[r2SCAN+rVV10] Sc2NiSi (Amm2): formation energy per atom = -0.69 eV per atom
[r²SCAN] Bi3Al5O12 (Ia-3d), (100) surface: surface energy per unit area = 1.21 J m-2
[r2SCAN+rVV10] chalcopyrite MgSiSb2: mass per unit volume = 4.11 g/cc, energy relative to the most stable decomposition products = 111 meV atom⁻¹, energy of cohesion = 3.15 eV per atom
[r²SCAN] double perovskite La2MgTiO6, (10-1) slab: surface energy per unit area = 1.32 J m-2
[HSE06] WO3 (R3c): theoretical lowest direct bandgap = 3.74 eV, theoretical band gap with SOC = 3.60 eV [measured: WO3 (P21/c): smallest direct gap 3.5 eV (direct optical gap, photoelectrochemical); WO3 (phase not stated): band gap 2.8 eV (orthorhombic)]
[r²SCAN] ordered Ni3Ge0.5Si0.5 (P4/mmm) (remark: the magnetic order is undecided): net magnetic moment μ = 0.03 Bohr magnetons per atom
[r²SCAN] L12 Cu3Al, (221) slab: surface energy per unit area = 1.67 J m-2
[r2SCAN+rVV10] In2GeTe (I-42d), neutral Te vacancy, Te-rich: formation enthalpy = 2.90 eV
[the study of a defect (r2SCAN, against HSE06's band edges, with one trapped carrier's self-interaction removed)] Bi2MoO6 (Aea2), sodium interstitial (Na_i): formation energy of the defect with the Fermi level at mid-gap, under growth conditions that favour it = 0.99 eV, midgap interstitial formation energy E_form relative to the elemental phase = -1.18 eV
[PBEsol] CuNb2CS2 (P3m1), (0001) slab: surface energy per unit area = 0.73 J m-2
[r²SCAN] Na3GaS3 (P2_1/c), (10-2) slab: surface energy per unit area = 0.32 J m-2
[LAK] SrGeTeO6 (P312): theoretical difference between the direct and fundamental band gaps (LAK) = 0.21 eV
[r²SCAN] B16BiAs8P7 (I-4), (110) slab (remark: may be polar): surface energy per unit area = 1.78 J m-2
[r²SCAN] Ni2HfSi (P63/mmc) (remark: the magnetic order is undecided): highest magnetic moment on any atom = 0.07 Bohr magnetons, saturation magnetization = 0.03 T, magnitude of the spin polarization at the Fermi level = 15 %, ferromagnetic stabilization energy relative to the lowest competing magnetic order = 0.0 meV per magnetic atom
[r²SCAN] MgGeO3 ilmenite: ion-clamped dielectric constant (r²SCAN) = 3.38
[LDA against the same mixture relaxed again] Hf5Si3 (P6_3/mcm), compare: mixture: LDA decomposition energy (compound minus competing-phase mixture) = 35 meV atom⁻¹